Computed values

Q: What does rev-vdW-DF2 give for atomic I adsorbed on Ni-terminated δ-Ni2Si(100) (axes b < a < c) precovered with 6.7 I per nm² (supercell area of 1.05 nm²)?
A: The closest I(ads)–Ni(surf) contact is 2.52 Å and the closest I(ads)–Si(surf) contact is 2.78 Å.